First-principles data

DFT-PBE gives TaNb2N3 (space group No. 187) a formation energy per atom of -1.2 eV/atom.
optB88-vdW gives vacancy-ordered double perovskite cesium chlorostannate (space group No. 225) a formation energy per atom of -1.8 eV/atom.